When tin-site bismuth in ZnIn2SnO6 (R3) (1 in 7) is calculated with HSE06, the calculated widest gap near the Fermi level is 1.481 eV, the calculated gap between filled and empty levels is 0.516 eV and the largest spin moment on one atom is 0.163 μB.

We ran PBEsol on a (110) thin film of Pt8Pd (about 12 Å thick ({100} on the underlying cubic axes), with Ir for the outermost Pt) and found that its density of states within about 0.2 eV of the Fermi level is 1.546 states/eV per atom.

When Re2SSeTe2 (P-1) is calculated with MACE-MPA-0+D3(BJ) (machine-learned potential), the lowest optical phonon at the zone centre (negative if imaginary) is 84.46 cm⁻¹.

When Sr2CuSO2 (Immm) is calculated with MACE-MPA-0 (machine-learned potential), the highest zone-centre vibration of the computed cell is 443.5 cm⁻¹.

When a neutral vacancy on the magnesium sublattice (next to 10 Mg and 2 Pd) in Mg5Pd (P31m) (72-atom cell, Mg-rich) is calculated with MACE-MPA-0 (machine-learned potential), the formation energy is 0.69 eV.

When ZrTe2 (P63mc) is calculated with LDA, the density of states within about 0.2 eV of the Fermi level is 0.345 states/eV per atom.

When Cr3Au5 (Cmmm) is calculated with PET-OMat-S (machine-learned potential) (remark: not the ground state), the formation energy is 0.13 eV per atom.

We ran PBEsol on the (010) surface of In3GaPAs3 (Cm) (6.3 Å film) and found that its ionization potential is 5.03 eV.

We ran r2SCAN on Mg15BeC32 (Immm) and found that its calculated widest gap near the Fermi level is 2.882 eV and its calculated gap between filled and empty levels is 2.882 eV.

When the (10-10) surface of YRuCo2Ga4 (R-3m) (3.5 Å film) is calculated with PBEsol, the calculated band gap is 0.00 eV.

When CaAu5Ga2 (Immm) is calculated with r2SCAN, the density of states within about 0.4 eV of the Fermi level is 0.357 states/eV per atom.

When Ni substituting for Sb in Sb2Se2Te (R-3m) (1 in 26) is calculated with BEEF-vdW (remark: doubtful), the substitution energy is 0.86 eV.

We ran r2SCAN on carbon-site silicon in Zr3V3C (Fd-3m) (1 in 4) and found that its substitution energy is 1.83 eV.

When InGa4Al (C2/m) is calculated with r2SCAN (remark: doubtful), the density of states within about 0.2 eV of the Fermi level is 0.352 states/eV per atom.

When sodium-site calcium in NaGaSi (P-3m1) (1 in 18) is calculated with vdW-DF-cx (remark: doubtful: it includes the strain energy of another functional's geometry), the substitution energy is -1.06 eV.

We ran LDA on C14 Laves phase KAg2 and found that its calculated band gap is 0.00 eV.